BeGeW2Te6 in P1 | r2SCAN+rVV10 | ρ: 7.57 g/cc | E_hull (compound itself excluded from the hull): 44 meV per atom | E_coh: 4.11 eV atom⁻¹ | Fermi-level density of states: 0.17 per eV per atom
FeRuY₅ in #9 | r2SCAN meta-GGA | ρ: 5.42 g/cc | E_hull (compound itself excluded from the hull): 92 meV per atom | E_coh: 4.59 eV atom⁻¹ | Fermi-level density of states: 0.80 per eV per atom
Fe₂Ga₃ in #164 | r2SCAN meta-GGA | ρ: 7.24 g/cc | E_hull (compound itself excluded from the hull): 9 meV per atom | E_coh: 3.67 eV atom⁻¹ | Fermi-level density of states: 0.30 per eV per atom
Ag₃LaNi₂Sb₄ in #8, NM calculation | r2SCAN+rVV10 | ρ: 8.37 g/cc | E_coh: 3.77 eV atom⁻¹ | Fermi-level density of states: 0.434 per eV per atom